protolytic elimination of HCl from WH2Cl3 + H2 to form WH3Cl2 in the gas phase
functional: ωB97X-D3(BJ)
remark: a structure keeps a stray imaginary mode
reaction entropy at 298 K and 1 bar: 14.6 J/(mol K)
zero-point contribution to the reaction enthalpy: 7.3 kJ/mol

TiSi2 (space group Fddd), vacancy-assisted rhodium migration, starting from Rh on Si's site and a vacancy of Si, whose lowest pair has Rh moved to Ti's site, axes a < b < c, rich limits set by the pure elements or spontaneous vacancies, ignoring other compounds
functional: r2SCAN meta-GGA
remark: this method missed its lab check; diffusion in real samples may be far faster
activation energy of diffusion with equilibrium vacancies (Ti-rich): 1.83 eV
activation energy of diffusion with equilibrium vacancies (Si-rich): 2.62 eV

amorphous GaZnO_x (Ga/Zn = 1/5), Ga atom (with a share of the trapped electrons; neighbours O at 1.86, 1.90 and 1.92 Å; nearest metal Ga at 2.55 Å; 1.46 Å from the defect) at an O vacancy (charge 0; the missing O was bonded to 2 Ga and 1 Zn; nearest metals Ga at 1.5 Å, Ga at 1.5 Å, Zn at 2.1 Å, Zn at 3.0 Å and Zn at 3.4 Å)
functional: LAK ΔSCF on r2SCAN geometries
remark: not checked against measurements; a learned potential made the glass
core-level Ga 2p binding-energy shift (relative to its element's mean in the defect-free film): -0.13 eV

elementary step SiCl4* → SiCl3* + Cl* on the Si-terminated ZrSi2(021) surface, axes c < a < b
functional: optB88-vdW//rev-vdW-DF2
remark: not checked against measurements
reaction energy (each species adsorbed separately): -1.61 eV

a-InGaZnO (In:Ga:Zn = 2:1:2), Zn atom (bonded to 4 O at 1.93 to 2.00 Å), defect-free, quenched sample 6
functional: r2SCAN meta-GGA
remark: such values missed their lab check; a learned potential made the glass
quadrupole coupling C_Q of ⁶⁷Zn: 10.8 MHz
field-gradient asymmetry η: 0.45

amorphous In-Zn oxide (In:Zn = 1:2), O atom (of a hydroxyl; neighbours Zn at 2.07 Å (which has 4 O), Zn at 2.09 Å (4 O), Zn at 2.20 Å (4 O); H at 0.976 Å; 0.98 Å from the defect) at interstitial H (charge -1; as a hydroxyl; nearest metals Zn at 2.5 Å, Zn at 2.6 Å, Zn at 2.6 Å, In at 2.7 Å and In at 2.7 Å)
functional: r2SCAN ΔSCF
remark: a learned potential made the glass; it may ionize in a larger cell; metals trap two of the electrons, and in HSE06 such forms are almost never as stable as charge +1; includes a lasting rearrangement of the glass; without the cell's charged background, about 0.2 eV higher per unit of positive charge
core-level O 1s binding-energy shift (relative to its element's mean in the defect-free film): 1.46 eV

insertion reaction RhH(CO)4 + SiF2 → Rh(SiHF2)(CO)4 in the gas phase
functional: CCSD(T)//ωB97X-D3(BJ)
remark: the same calculation in ωB97M-V missed its lab check on activation energies; its basis overbinds saddles with such heavy atoms, so the barrier is probably too low
activation enthalpy at 298 K (from separated reactants, singlet path): 94.5 kJ/mol

Co(0001) (clean), gain peak (mostly the symmetric C-H stretch of CH3 bonded to C) in the infrared difference spectrum (after less before, reacting groups only, field normal to the surface, 20 cm-1 line width) of the step EtSH → SEt* + H* (EtSH dissociates at a bond to H), 0.8 nm² cell
functional: r2SCAN+rVV10
remark: such values missed their lab check in r2SCAN+rVV10; the product may have lower forms
harmonic wavenumber: 2999 cm-1

V on Ta's site in amorphous Ta50C25N25, mean over sites
functional: PBEsol on r2SCAN geometries
remark: not checked against measurements; a learned potential made the glass
substitution energy (against bulk V and bulk Ta): 0.15 eV

single Zr adatom at an A step (with a square microfacet) of Ir(111)
functional: transition-state theory on r2SCAN+rVV10
remark: this method missed its lab check on barriers
rate per path of hopping on the terrace (25 °C): 610000 s⁻¹
rate per path of hopping on the terrace (100 °C): 1.3e+07 s⁻¹
rate per path of hopping on the terrace (250 °C): 4.3e+08 s⁻¹
rate per path of hopping on the terrace (400 °C): 3e+09 s⁻¹

Ge dangling bond with mixed back-bonding (two Si, one Ge) near SiO2-covered relaxed Si0.25Ge0.75(001), 0.9 Å into the Si0.25Ge0.75 from interface 1, total charge 0, reaction: Ge-H + H2O → Ge-OH + H2
functional: r2SCAN+rVV10
remark: one path at one site in one model; an end point may not be fully relaxed; not checked against measurements
energy of the transition state relative to the neutral passivated site alone and H2O in the gas: 1.39 eV

gaseous Ru(acac)3, name: tris(acetylacetonato)ruthenium
functional: G0W0@ωB97X-D3(BJ)//ωB97X-D3(BJ)
remark: not checked against measurements
binding energy of occupied level 19 (counted from the highest, with levels of like energy grouped): 13.0 eV
binding energy of occupied level 20 (counted from the highest, with levels of like energy grouped): 13.5 eV
binding energy of occupied level 21 (counted from the highest, with levels of like energy grouped): 13.7 eV
binding energy of occupied level 22 (counted from the highest, with levels of like energy grouped): 14.0 eV
binding energy of occupied level 23 (counted from the highest, with levels of like energy grouped): 14.1 eV
binding energy of occupied level 24 (counted from the highest, with levels of like energy grouped): 14.3 eV

2H-AlN, magnesium–carbon complex (MgAl–CN), charge -1, spin 1/2, about C3v symmetry, nucleus: N with 3 Al at 1.84 to 1.86 Å and 1 Mg at 2.01 Å, 3.34 Å from the atom with the most spin, mean of 3 alike
functional: DD-PBE0 on HSE06 geometries
isotropic ¹⁴N hyperfine coupling a: 3.09 MHz
axial ¹⁴N hyperfine coupling b (A∥ = a + 2b): 1.31 MHz
quadrupole coupling eQVzz/h of ¹⁴N: -0.55 MHz
net spin on the atom (in its Voronoi cell): 0.023 electrons

lone Pt ad-atom on Hf(0001)
functional: r2SCAN+rVV10
remark: this method missed its lab check on metal adatoms; the program warned about an electronic state; the slab's magnetism may be an artefact
adsorption energy from the free atom (negative if bound): -7.837 eV

the fourth transition state in the aqueous oxidation of the Ge-Si bond of Ge(OH)F2-SiH3 (a cluster model of SiGe) by H2O2, 3 further explicit waters, etchant at 1 mol/L, multistep oxidation; at this point: 2 H transfers
functional: ωB97M-V/SMD//B3LYP-D4
intrinsic atomic orbital charge on the central Ge: 1.00 e
intrinsic atomic orbital charge on the leaving Si: 1.02 e

silicon-doped diamond (Fd-3m, 1.56% of C sites substituted, 2.8×10²¹ cm⁻³), periodic array of neutral dopants, at the undoped r2SCAN lattice, site symmetry -43m
functional: r2SCAN meta-GGA
remark: not checked against measurements
mean nearest-neighbor distance of Si: 1.717 Å
displacement of Si from the lattice site: 0.00 Å
mean nearest-neighbor distance of the replaced atom in the undoped host: 1.541 Å